DFT results

actinium chloride (space group P6_3/m, #176), gap: HSE06, wavelength: 589, thickness: 500
functional: r2SCAN with independent particles and HSE06's gap, at long wavelengths
static refractive index in the independent-particle approximation: 1.82
long-wavelength birefringence in the independent-particle approximation: 0.030

Hg8Sb3O4F15 (space group P-1), gap: G0W0, wavelength: 589, thickness: 500
functional: r2SCAN with independent particles and G0W0's gap, at long wavelengths
static refractive index in the independent-particle approximation: 1.81
long-wavelength birefringence in the independent-particle approximation: 0.236